* ordered Hf₀.₅Zr₀.₅O₂ in Pc, Mn on the Hf site, spin-3/2 center of approximate C1 symmetry in the 0 charge state, polar o-phase, Hf and Zr ordered on alternate (001) planes: PBEsol on HSE06 geometries total hafnium spin population 0.01 electrons, total manganese spin population 2.78 electrons, total oxygen spin population 0.17 electrons, total zirconium spin population 0.03 electrons